Crystal	Symmetry	Case	Theory	Calculated band gap [eV]	measured
Cl6CsGe2K	P4/mmm	at 1.5 GPa	HSE06@PBE	0.75	-
MgO2Zn	P4/mmm	+1.5% biaxial strain in the (001) plane	GW (G0W0@PBE)	3.13	Mg0.5Zn0.5O (alloy): band gap 4.5 eV (film)
MoSe2	-	two-dimensional (2D) nanosheet, +1% biaxial strain in its plane	HSE06@PBE	1.96	-
In2SbCl	Pmn21	-2% uniaxial strain along [010]	HSE06@PBE	0.47	-
wurtz-stannite CdLi2S4Sn	-	+3.6% biaxial strain in the (001) plane, other dimensions held	rev-vdW-DF2	1.75	unstrained CdLi2S4Sn (Pmn21): optical gap 3.26 eV (diffuse-reflectance spectroscopy)
PtS4Sn	-	two-dimensional (2D) nanosheet, on the lattice of SnPtSe4	PBEsol	1.36	-
defect chalcopyrite CdGa2Te4	-	-2% biaxial strain in the (100) plane	HSE06@PBE	1.63	-
BiCl2PrSe2	P4mm	-	r2SCAN	0.90	-
LuNi2Si2	I4/mmm	-3% biaxial strain in the (001) plane	optB88-vdW	0.00	-
In2SSe	R3m	-	r2SCANh	1.38	-
NbSSe3Ta	P3m1	+1.5% biaxial strain in the (0001) plane	PBE+D3(BJ)	0.00	-
Al2GeO7Si	Cm	+1% biaxial strain in the (001) plane	HSE06@PBE	5.31	-